Simulation summary

Within r2SCAN+rVV10, AuLaSi2 [R-3m, rhombohedral] (on the lattice of LaRhSi2) is found to have a density of states within about 0.2 eV of the Fermi level of 0.141 states/eV per atom.